Calculated properties

Ag3 Au4 Sn2 (100) (C2/m), 4.4-Å-thick slab
functional: HSE06 hybrid DFT
remark: doubtful
electronic density of states near the Fermi level (within about 0.2 eV): 0.453 states/eV per atom